{"compound": "wurtzite AlN doped with Hf (6.25% of cation sites), charge-compensated by cation vacancies (2.08% of cation sites)", "system": "biaxially strained (-1%) (0001) film, single Al44Hf3N48 SQS, coherent polarization reversal through the layered hexagonal phase", "method": "PBEsol", "remark": "not checked against measurements", "energy barrier for polarization reversal [meV per formula unit]": 386.4, "energy offset of the reversed-polarization state from the starting state, without dopant migration [meV per formula unit]": 2.7, "half the switched polarization along c [μC cm⁻²]": 132.1}
{"compound": "polar Pca2₁ HfO2 containing Ca on 6.25% of cation sites together with compensating O-site vacancies on 3.12% of O sites", "system": "film orientation (001), biaxial strain -2%, one Hf30Ca2O62 SQS, switching path: uniform, via tetragonal", "method": "HSE06 on r²SCAN+rVV10 geometries", "remark": "not checked against measurements", "energy barrier for polarization reversal [meV per formula unit]": 55.0}